Computed values

Compound  Symmetry  System  Theory  Result
TaMo  P4/nmm  4 + 4 superlattice  PBEsol  mass density 14.02 g/cc; average nearest-neighbour interatomic distance 2.753 Å; lattice constant a 3.182 Å; c 12.96 Å; average distance from Mo to its 8 nearest neighbors 2.737 Å; average distance from Ta to its 8 nearest neighbors 2.809 Å
trigonal BGaP3Sb  P3m1  -  PBEsol  mass density 4.249 g/cc; average nearest-neighbour interatomic distance 2.199 Å; lattice constant a 3.458 Å; c 11.14 Å; average of the 4 shortest interatomic distances from the Sb site 2.775 Å